DFT results

Hg5O4Cl2 (Ibam, no. 72) was studied in r2SCAN shifted to the HSE06 gap, where its refractive index n_a at 589 nm equals 2.38, its refractive index at 589 nm for light polarized along b equals 2.38 and its refractive index for 589 nm light polarised parallel to the c-axis equals 2.41. Within r2SCAN meta-GGA, Y5Ga2Bi (I4/mcm) is found to have a mean atoms-in-molecules (AIM) basin volume for Y of 19.9 Å3, a mean atoms-in-molecules (AIM) basin volume for Ga of 34.4 Å3 and a mean atoms-in-molecules (AIM) basin volume for Bi of 45.7 Å3. Within r2SCAN+rVV10, Cs2PuI2Cl4 (I4/mmm) is found to have an electron band mass of 5.80 m_e. Within r2SCAN meta-GGA, YCo2RuC (P4/mmm) is found to have a volume per atom of 12.8 Å3/atom. Within r2SCAN+rVV10, GdPoI (Pmmn, no. 59) is found to have a volume per atom of 40.1 Å3/atom. KLi3FeC6O12 (C2/c, no. 15) was studied in HSE06 hybrid DFT, where its calculated smallest direct gap equals 2.77 eV. Within r2SCAN meta-GGA, Ga3Fe5Ge2 (Cmcm, no. 63) is found to have a formation enthalpy of -0.05 eV per atom. Within r2SCAN meta-GGA, Zn4IrNiLa2 (Amm2, no. 38) is found to have a volume per atom of 19.2 Å3/atom. Within r2SCAN meta-GGA, SrAg2O4 (I41/a) is found to have an E(VB) − E(VB−1) of 0.00 eV. Within r2SCAN meta-GGA, La2ZrIr4Ge3 (P-4m2) is found to have a Bader partial charge averaged over La sites of 1.59 e, a Bader partial charge averaged over Zr sites of 1.56 e, a Bader partial charge averaged over Ir sites of -1.24 e and a Bader partial charge averaged over Ge sites of 0.07 e. Within r2SCAN shifted to the HSE06 gap, NaGe (P2_1/c, no. 14) is found to have a long-wavelength index of refraction of 3.25, a high-frequency dielectric constant ε_∞ of 10.6, a 589 nm refractive index of 4.37, a zero-frequency electronic birefringence Δn(0) of 0.054, a refractive-index anisotropy at 589 nm of 0.464 and a direct absorption onset at α = 1 μm⁻¹ of 1.51 eV. Mg3PbBr8 (R-3m, no. 166) was studied in r2SCAN+rVV10, where its electron DOS mass m_de equals 1.5 m_e, its effective conduction band density of states (300 K) equals 4.8e+19 cm^-3, its energy separation between the two lowest conduction bands equals 0.16 eV, its effective hole mass equals 1.4 m_e, its m_h* (DOS) equals 6.4 m_e and its N_V (300 K) equals 4e+20 cm^-3.